Simulation summary

When the Cd_Sn defect in tetragonal rutile tin(IV) oxide (charge -2, atom: Sn with 6 O at 1.99 to 2.09 Å, 3.2 Å from the defect) is calculated with r2SCAN meta-GGA, the Sn Bader charge q (ground state) is 2.58 e and the Sn Bader charge variation ΔQ with respect to the perfect lattice is 0.00 e.